Within rev-vdW-DF2//r2SCAN+rVV10, pyrrole adsorbed on bare monoclinic ZrO2(-111) (non-dissociative adsorption, θ = 0.75 nm⁻²) is found to have an adsorbate binding energy E_b (more negative = stronger binding) of -1.09 eV.

Within optB88-vdW//rev-vdW-DF2, SiH3CH3 adsorbed on Si-terminated IrSi(011) (axes b < a < c) precovered with 2.5 CH2CHCH2 per nm² (1.57 nm² cell) (remark: the same calculation in rev-vdW-DF2 missed its lab check on clean surfaces) is found to have an adsorption energy ΔE_ads (exothermic negative) of -0.40 eV.